First-principles data

NbW3S7Se [P3m1], +1% uniaxial strain along [1-100] by PBE+D3(BJ) => density of states within about 0.4 eV of the Fermi energy 0.191 states/eV per atom, strain energy 1.076 meV/atom, uniaxial stress (tension positive) 2.068 GPa